* gas-phase dissociative ionization e⁻ + n-C3F7OCF=CF2 → CF2CFOCF2CF2 + CF3⁺ + 2 e⁻, parent molecule: perfluoro(propyl vinyl ether): B2GP-PLYP-D3(BJ)//ωB97X-D3(BJ) (remark: this method's mean absolute error is over its lab check's limit) 0 K thermochemical threshold energy 12.86 eV
* α-Al2O3 in R-3c, interstitial H, in its lowest form at each charge: HSE06 (remark: not checked against measurements) formation energy change ΔE_form at the VBM for defect charge +1 and a -1.5% hydrostatic change in cell volume 76 meV, formation energy change ΔE_form at the VBM for defect charge +1 and a +1.5% hydrostatic change in cell volume -75 meV, E_form(ε_biax = -2%) − E_form(ε_biax = 0), (001) plane, q = +1, E_F = E_V 174 meV, E_form(ε_biax = +2%) − E_form(ε_biax = 0), (001) plane, q = +1, E_F = E_V 31 meV, strain-induced shift in formation energy for the lowest-energy defect orientation, uniaxial stress along [100], -1% strain, q = +1, E_F = E_VBM 10 meV, strain-induced shift in formation energy for the lowest-energy defect orientation, uniaxial stress along [100], +1% strain, q = +1, E_F = E_VBM -25 meV
* gaseous Ni(allyl)(hfac), hfac: hexafluoroacetylacetonato: PBE0-D3(BJ) shortest Ni-C bond length (center to ligand) 1.963 Å, maximum Ni-C distance between the central atom and its ligands 1.977 Å, interatomic distance between the central nickel atom and the oxygen atom of the ligand 1.874 Å, IAO atomic charge at the Ni center 0.87 e, net atomic charge of the central nickel atom by Bader partitioning 0.81 e
* hydroxylated monoclinic ZrO2(-111), with 4.5 bridging OH per nm², C atom (bonded to O and 2 C, and to O of the surface) of intact adsorbed hexafluoroacetylacetone (enol), coverage 0.75 per nm²: r²SCAN ΔSCF on r²SCAN+rVV10 geometries (remark: its lab check passed, but had no case like this; at best metastable, as a reacted form is lower; a bond of the surface opens) C 1s XPS binding energy referred to the vacuum level of the surface before adsorption and calibrated to a single measured peak 293.47 eV
* a-InGaZnO4 (cooling rate 270 K/ps), Ga atom (neighbours O at 1.82, 1.85 and 1.88 Å; H at 1.57 Å; nearest metal Ga at 2.98 Å; 1.57 Å from the defect) at interstitial H (charge -1; as H on metal; nearest metals Ga at 1.6 Å, Ga at 2.3 Å, In at 2.5 Å, Ga at 3.0 Å and Ga at 3.2 Å): HSE06 ΔSCF on r²SCAN geometries (remark: not checked against measurements; a learned potential made the glass; usually not the lowest form at this charge; without the cell's charged background, about 0.2 eV higher per unit of positive charge) gallium 2p core-level binding energy minus its mean value in the film without defects -0.14 eV
* interstitial oxygen in amorphous indium zinc oxide (In:Zn = 1:5), at a site where it rests at charge 0 as a peroxide ion, with O bonded to In at 2.19 Å, Zn at 2.32 Å, and O bonded to Zn at 1.99 Å, Zn at 2.02 Å, In at 2.34 Å: r2SCAN (remark: a learned potential made the glass; not checked against measurements, and a related check on crystals missed; one site in one model; includes a lasting rearrangement of the glass) (2-/0) transition level above the valence band 0.10 eV
* CH4 adsorbed on bare α-quartz SiO2(0001), closed by siloxane bridges, coverage 0.70 per nm², intact: HSE06-D3//r²SCAN+rVV10 (remark: not checked against measurements) adsorption energy E_ads (negative = exothermic) -0.15 eV
* BPSG with an atomic ratio B:P:Si = 3:2:14 (modeled as Si28B6P4O75), one Ne atom, at one cell's lowest site, centred 3.05 Å from the nearest atom of the undisturbed glass, closest contact Ne to O 3.05 Å, at rest: r²SCAN+rVV10 (remark: the glass is a bond-switching model) Bader atomic charge Q(Ne) -0.02 e, largest atomic displacement u_max (glass atoms only) 0.02 Å, host strain energy 0.00 eV
* Sc + Pt system (two neutral atoms in free space), lowest electronic state found, relative to the separate atoms: scalar-relativistic MP2 (remark: not checked against measurements; lacks spin-orbit coupling, which matters here; far from CCSD(T), as second order isn't enough) pair potential V(r) at r = 1.4 Å 15.57 eV, pair potential V(r) at r = 1.5 Å 6.767 eV, pair potential V(r) at r = 1.6 Å 1.281 eV, pair potential V(r) at r = 1.8 Å -4.022 eV
* SiCHCH2 adsorbed on the Cu(111) surface: optB88-vdW//rev-vdW-DF2 (remark: the same calculation in rev-vdW-DF2 missed its lab check) formation energy E_f with respect to gaseous CH4, SiH4 and H2 2.27 eV
* SiH2Cl(ads) on CoSi(100) with Co/Si termination: rev-vdW-DF2 net QTAIM charge on the adsorbate -0.08 e, work function shift on adsorption at 1 adsorbate per 1.17 nm² 0.02 eV, harmonic ν_max of the adsorbate 2148 cm-1
* Si-Si bond-breaking attack of OH⁻(aq) on the Si(OH)3-SiH3 cluster model of silicon, 1 further explicit water, etchant at 1 mol/L, associative path: DLPNO-CCSD(T)/CBS//B3LYP-D4 plus ωB97M-V/SMD solvation (remark: this method missed its lab check; with so few waters the separated reactants lie too high, so the etchant seems too reactive) Δ‡G at 25 °C (greatest increase from the reactants or any preceding local minimum) 51.3 kJ mol⁻¹, log10 of the per-bond transition state theory rate in s⁻¹ at 25 °C in 1 M etchant 3.8
* NiSi in Pnma, no. 62, randomly distributed substitutional Ni on Si sites, 3.1 per 100 lattice sites, or 6% of the Si sites: LDA on PBEsol geometries (remark: a cell changed shape, which a film might not allow) DOS at E_F 0.31 states/(eV atom)
* diamond cubic Si, manganese at a substitutional site, net spin 2 μB at charge +1 and 3 μB at charge 0: HISS (remark: may be a broken-symmetry spin state; this method missed its lab check) (0/+) donor level above the valence band 0.41 eV, (0/+) donor level below the conduction band 1.01 eV; vs experimental value: Si (Fd-3m): defect level above the valence band = 0.34 eV (for Mn, donor 0/+, substitutional), defect level below the conduction band = 0.43 eV (for Mn, donor)
* MoO2Cl2-reacted AlN(0001) (N-H* → N-MoO2Cl*, HCl byproduct) with an initial termination of NH2 on 3/4 and NH3 on 1/4 of the top Al sites, reaction MoO2Cl* + H2 → MoHO2* + HCl, 1.00 nm² cell, gas at 10 Pa: transition-state theory on optB88-vdW//r²SCAN+rVV10 (remark: not checked against measurements; the polar slab has an unscreened field; the precursor's own reaction is doubtful; the reference surface relaxed to a lower form) Arrhenius activation energy of the reaction from the adsorbed state at 250 °C 1.60 eV, log10 of the forward rate constant from the adsorbed state (s⁻¹) at 250 °C -6.1, log10 of the reaction probability per surface collision at 250 °C -18.5
* added Mg atom in organosilicate glass (SiCOH), methyl-to-silicon ratio 2:3, charge +2, Fermi level at mid-gap, mean over cells' lowest sites: r²SCAN+rVV10 on r²SCAN geometries (remark: not checked against measurements; the glass is a bond-switching model) solution energy referenced to bulk Mg 0.23 eV, solution energy (atomic Mg reference) -1.58 eV
* polar orthorhombic (Pca21) Hf0.5Zr0.5O2 with Sm on 18.8% of the cation sites and compensating vacancies on 4.69% of the O sites, stress-free, one quasi-random Hf13Zr13Sm6O61 cell: r²SCAN+rVV10 (remark: the polar phase is strongly distorted; a more distorted form of the stress-free polar phase is lower) mean Born charge of samarium 4.07 e, mean Born charge of hafnium 5.15 e, mean Born charge of zirconium 5.24 e, mean Born charge of oxygen -2.62 e
* the gas-phase dissociation ZnCl(NEtMe) → ZnCl + NEtMe: r²SCAN-D4//ωB97X-D3(BJ) (remark: not checked against measurements) D_0 2.69 eV
* SiH2OC(CH3)(CHC(CH3)(O))* → SiH2* + acac* on Mo(110), acac: acetylacetonate: RPBE//rev-vdW-DF2 (remark: not checked against measurements) ΔE of reaction with adsorbates at infinite separation -0.78 eV
* B1-phase ZnO with Sr occupying 16.7% of cation sites, stress-free, one quasi-random Zn40Sr8O48 cell: r²SCAN+rVV10 (remark: not checked against measurements) a lattice parameter 4.466 Å
* gas-phase dissociative ionization e⁻ + SiBr(NMe2)3 → Si(NMe2)3⁺ + Br + 2 e⁻: PBE0-D3(BJ)//ωB97X-D3(BJ) (remark: not checked against measurements) 0 K thermochemical threshold energy 9.29 eV
* ZrRhP in Pnma, no. 62, r2SCAN structure, axes b < a < c: r2SCAN (remark: its Fermi surface is small, so slight doping could change this greatly) areal ballistic conductance for transport normal to the (111) plane 0.0461 ×10¹⁵ S/m²
* a-C:H with 36 at.% H (modeled as C96H54), one N2 molecule, at one cell's bottleneck, in a ring of 26 C atoms, centred 1.4 Å from the nearest atom of the undisturbed glass, closest contact N to H 1.69 Å, at the transition state: r²SCAN+rVV10 (remark: the glass is a bond-switching model; for the intact gas, which may also react with the glass) harmonic vibrational frequency of the guest's highest mode with the glass atoms frozen 2390 cm-1, rigid-host harmonic frequency ω of guest mode 2 (in descending order of frequency) 460 cm-1, 3rd largest harmonic wavenumber of the guest species with the host immobilized 380 cm-1, 4th highest harmonic frequency of the guest (host atoms fixed) 240 cm-1, 5th highest harmonic frequency of the guest (host atoms fixed) 200 cm-1
* SrCu2Ga in R-3m, no. 166, r2SCAN structure: r²SCAN + Boltzmann transport with a constant mean free path (remark: not checked against measurements) three-axis average of the transverse orbital MR at a field-mean free path product of 100 T nm 1.3 %, three-axis average of the transverse orbital MR at a field-mean free path product of 1000 T nm 33 %, longitudinal orbital magnetoresistance Δρ/ρ at Bℓ = 100 T nm, averaged over three axes 0.88 %, longitudinal orbital magnetoresistance Δρ/ρ at Bℓ = 1000 T nm, averaged over three axes 15 %
* Co monomer on Ir(100): transition-state theory on RPBE with r²SCAN+rVV10's prefactor (remark: the same calculation in r2SCAN+rVV10 missed its lab check on barriers) jump rate per path along the easiest diffusion direction at 25 °C 0.034 s⁻¹, jump rate per path along the easiest diffusion direction at 100 °C 24 s⁻¹, jump rate per path along the easiest diffusion direction at 250 °C 43000 s⁻¹, jump rate per path along the easiest diffusion direction at 400 °C 2.7e+06 s⁻¹
* HCl adsorbed on Si-terminated Mo5Si3(110): rev-vdW-DF2 (remark: this method missed its lab check on binding energies) Gibbs free energy change on adsorption (harmonic) at 200 °C and 10 Pa 0.71 eV, Gibbs free energy change on adsorption (harmonic) at 300 °C and 10 Pa 0.90 eV, Gibbs free energy change on adsorption (harmonic) at 400 °C and 10 Pa 1.09 eV
* IrO⁺ + OH + 2e⁻ channel in electron ionization of gas-phase IrO(OH): r²SCAN-D4//ωB97X-D3(BJ) (remark: not checked against measurements) 0 K thermochemical threshold energy 13.79 eV
* m-HfO2, tungsten-for-hafnium substitution, net spin 0 μB at charge +2 and 1 μB at charge +1: DD-r²SCAN (remark: such values missed their lab check) vertical photoluminescence energy for electron capture at charge +2 2.47 eV, vertical excitation energy from the defect level to the CBM, initial charge state +1 4.39 eV
* pristine Rh(111), Br atom (bonded to H, and to Rh of the surface) of intact adsorbed HBr, coverage 1.01 per nm²: PBEsol ΔSCF on r²SCAN+rVV10 geometries (remark: not checked against measurements; at best metastable, as a reacted form is lower) Br 3d5/2 binding energy plus the adsorbate-free surface's work function minus the 3d5/2 binding energy of Br bonded to H in gaseous HBr -1.64 eV
* Ga2O3 in the amorphous state, O atom (bonded to 3 Ga; 3.52 Å from the defect) at an O vacancy (charge +2; the missing O was bonded to 3 Ga; nearest metals Ga at 2.3 Å, Ga at 2.4 Å, Ga at 2.7 Å, Ga at 3.0 Å and Ga at 3.3 Å): r2SCAN (remark: such values missed their lab check; a learned potential made the glass) C_Q(¹⁷O) 4.83 MHz, EFG tensor asymmetry 0.36
* amorphous Si4O5N2, one Xe atom, at one cell's lowest site, centred 2.12 Å from the nearest atom of the undisturbed glass, closest contact Xe to O 3.06 Å: r²SCAN+rVV10 (remark: not checked against measurements; a learned potential made the glass; bonds of the glass change) dissolution energy (referenced to the free gas, negative if favorable) 0.25 eV, change in zero-point energy on dissolution 0.01 eV
* TaAs in I41md, free-standing 0.8 nm diameter [100] nanowire, 10 atoms per repeat, as Ta5As5, 300 K, current along the wire: PBEsol + non-self-consistent spin-orbit coupling on rescaled r²SCAN geometries (remark: not checked against measurements) conductance in the ballistic limit 2.02 G₀, specific ballistic conductance G_b/A 0.313 ×10¹⁵ S/m², (G_bal/A)/(G_bal/A)_bulk 9.50, (σ/τ)/(σ/τ)_bulk at equal constant τ 14.6